First-principles data

Calculations on a neutral carbon-site vacancy (site 2 of 2) in CMoTi in #160 (24-atom cell, μ_i = μ_i(pure element)) with PET-OMat-S (machine-learned potential) yield an E_form of 2.06 eV.